{"compound": "diindium tritelluride", "space_group": "R-3c", "system": "(0001) slab, t_film = 13.3 Å", "method": "r2SCAN", "D(E) averaged from about 0.2 eV below to about 0.2 eV above EF [states/eV per atom]": 0.367}
{"compound": "CoIrTa4", "space_group": "P4/mcc", "system": "(101) slab, t_film = 7.8 Å", "method": "HSE06", "calculated bandgap [eV]": 0.00}
{"compound": "Pt5InGe", "space_group": "P4/mmm", "system": "Ir substituting for Pt (12-fold site), 1 in 20", "method": "optB88-vdW", "remark": "doubtful: it includes the strain energy of another functional's geometry", "ΔE_sub [eV]": 1.18}
{"compound": "SnGe4SSe4", "space_group": "R3m", "system": "(11-20) slab, t_film = 7.9 Å", "method": "PBEsol", "E_vac − E_VBM [eV]": 4.87}
{"compound": "Mo13Nb3", "space_group": "Pm-3m", "system": "Re_Mo defect (site 3 of 4), substitution level 1/26", "method": "r2SCAN", "ΔE_sub [eV]": -0.12}
{"compound": "CdO", "system": "(110) film, about 11 Å thick, with Zn for the outermost Cd", "method": "HSE03", "calculated bandgap [eV]": 1.49}
{"compound": "niobium subcarbide", "system": "thin (010)-oriented layer, ≈8 Å thick, Nb → Zr substitution at the outermost Nb sites", "method": "N12", "workfunction [eV]": 2.68}
{"compound": "PbInClI2", "system": "2D sheet", "method": "HSE06", "E_vac − E_VBM [eV]": 5.96}